Crystal & System & Method & Remark & Result \\
\hline
clean wz-ZnO(10-10) surface & ordered monolayer of the sulfonic acid C10H5F17O3S (R-SO3H → RSO3* + H*, R = 1H,1H,2H,2H-perfluorodecyl, H* on a surface anion) & optB88-vdW on rev-vdW-DF2 geometries & this kind of calculation missed its lab check & surface coverage that minimizes the energy per molecule (out of 1.99, 2.39 and 2.98) 2.98 molecules/nm² \\
pristine AlN(10-10) & ordered monolayer of the carboxylic acid C19H38O2 (R-COOH → RCOO* + H*, R = octadecyl, H* on a surface anion) & r2SCAN+rVV10 on rev-vdW-DF2 geometries & this kind of calculation missed its lab check & surface coverage that minimizes the energy per molecule (out of 2.59, 3.24 and 4.32) 3.24 molecules/nm² \\
pristine GaN(10-10) & ordered monolayer of the carboxylic acid C13H10O2 (R-COOH → RCOO* + H*, R = biphenyl-4-yl, H* on a surface anion) & rev-vdW-DF2 & this kind of calculation missed its lab check & surface coverage that minimizes the energy per molecule (out of 2.43, 3.04 and 4.06) 3.04 molecules/nm² \\
pristine (110) surface of rutile TiO$_{2}$ & ordered monolayer of the sulfonic acid C6H6O3S (R-SO3H → RSO3* + H*, R = phenyl, H* on a surface anion) & BEEF-vdW on rev-vdW-DF2 geometries & this kind of calculation missed its lab check; sensitive to the slab's thickness; at one density or more, not every molecule is bonded to the surface; at one density or more, protons moved, so the layer isn't quite the equation's product & surface coverage that minimizes the energy per molecule (out of 2.61, 3.49 and 5.23) 2.61 molecules/nm² \\